TbNiIn [P-62m] was studied in DFT-PBE, where its theoretical density equals 8.97 g cm⁻³, its energy relative to the most stable decomposition products equals -14 meV atom⁻¹ and its total density of states (TDOS) at E_F equals 0.90 per eV per atom. Within r2SCAN+U, monoclinic KV(SO4)2 [C2/m, no. 12] is found to have a V/N of 13.8 Å^3/atom. Within DFT-r2SCAN, MnCoPtSi [F-43m] is found to have a net magnetization of 1.50 μB per atom. Within DFT-r2SCAN, Ti2NiPd [Pmm2] (remark: the magnetic order is undecided) is found to have a net magnetization of 0.00 μB per atom. Within DFT-r2SCAN, Lu7U2N10 [R-3m] (remark: the magnetic order is undecided) is found to have a largest atom-resolved magnetic moment of 0.96 μB, a magnetization of 0.11 T, a magnitude of the spin polarisation of the Fermi-level density of states of 63 % and an energy by which FM order is favored over the best competing order of 1 meV per magnetic atom. Within DFT-r2SCAN, tetragonal GdB4 [P4/mbm, no. 127] is found to have a net magnetization of 0.00 μB per atom. hexagonal ordered In0.5Ga0.5S [P63mc, no. 186] was studied in DD-RSH-CAM with spin-orbit coupling, where its theoretical E_g equals 2.39 eV. Within DFT-r2SCAN, orthorhombic Ti2Nb4HgSn [Pmmm, no. 47] is found to have a net magnetization of 0.00 μB per atom. Within PBE+U, Fe2OF4 [P2/m] is found to have an E_f of -2.40 eV/atom. orthorhombic SrMnF5 [Immm, no. 71] was studied in r2SCAN+U, where its net magnetization equals 0.00 μB per atom. Within DFT-HSE06, monoclinic KBS2O8 [C2, no. 5] is found to have an E_f of -1.69 eV/atom. orthorhombic NaAlC [Pnma, no. 62] was studied in DFT-HSE06, where its net magnetization equals 0.00 μB per atom. Within DFT-r2SCAN, RhTaO4 [Cmmm] is found to have an E_f of -2.14 eV/atom. orthorhombic PrOS [Cmce, no. 64] was studied in DFT-PBE (remark: 4f levels left out), where its theoretical E_g equals 1.37 eV. rhombohedral Sn8Si17O32S18 [R-3m, no. 166] was studied in r2SCAN+rVV10, where its V/N equals 17.7 Å^3/atom. monoclinic AlTaP2N6 [C2/c, no. 15] was studied in DFT-r2SCAN, where its theoretical density equals 5.61 g cm⁻³, its energy relative to the most stable decomposition products equals -35 meV atom⁻¹ and its cohesive energy of the solid equals 5.63 eV/atom. Within DFT-PBE, TbIrSi3 [I4mm] (remark: 4f levels left out) is found to have a theoretical E_g of 0.00 eV. Within DFT-r2SCAN, monoclinic Zr9O [C2/m, no. 12] is found to have a V/N of 21.4 Å^3/atom. Within DFT-r2SCAN, rhombohedral Ca3TeO6 [R-3, no. 148] is found to have a theoretical density of 4.06 g cm⁻³ and a cohesive energy of the solid of 5.18 eV/atom. Within DFT-r2SCAN, monoclinic OsN4F3 [Cc, no. 9] is found to have an E_f of -0.83 eV/atom. Within DFT-r2SCAN, Ba2SrSi3O9 [P63/m] is found to have an E_f of -3.19 eV/atom. Within DFT-r2SCAN, Rh4Pt2BeAl6 [R-3m] is found to have an E_f of -1.07 eV/atom. Within DFT-HSE06, tetragonal Li2BeP4O12 [P-421c, no. 114] is found to have an E_f of -2.37 eV/atom. Within r2SCAN+rVV10, orthorhombic Cs3Y7Se12 [Pnnm, no. 58] is found to have a theoretical density of 4.74 g cm⁻³, an energy relative to the most stable decomposition products of 2 meV atom⁻¹ and a cohesive energy of the solid of 5.09 eV/atom. orthorhombic NaCo4Se4 [Cmmm, no. 65] was studied in DFT-r2SCAN, where its E_f equals -0.38 eV/atom. tetragonal BaMgSnS4 [I-4, no. 82] was studied in r2SCAN+rVV10, where its net magnetization equals 0.00 μB per atom. Within r2SCAN+rVV10, trigonal NaTl2CrCl6 [P-3m1, no. 164] is found to have a theoretical density of 4.35 g cm⁻³, an energy relative to the most stable decomposition products of 20 meV atom⁻¹ and a cohesive energy of the solid of 3.31 eV/atom. tetragonal La3WN5 [I4/mcm, no. 140] was studied in DFT-r2SCAN, where its theoretical density equals 7.82 g cm⁻³ and its cohesive energy of the solid equals 6.29 eV/atom. RbPbF3 [R3c] was studied in HSE06+D3, where its theoretical E_g equals 5.13 eV. Within DFT-PBE, orthorhombic Sr2MnP2 [Ibam, no. 72] is found to have a theoretical density of 3.89 g cm⁻³, an energy relative to the most stable decomposition products of 2 meV atom⁻¹ and a cohesive energy of the solid of 3.74 eV/atom. monoclinic AgOCN [P21/m, no. 11] was studied in DFT-r2SCAN, where its theoretical density equals 4.19 g cm⁻³, its energy relative to the most stable decomposition products equals 231 meV atom⁻¹ and its cohesive energy of the solid equals 4.81 eV/atom. Experiment gives AgOCN (P21/m) a density of 4 g/cm³ (293 K). Within r2SCAN+U, orthorhombic MnTeO3 [Pnma, no. 62] is found to have a V/N of 13.1 Å^3/atom.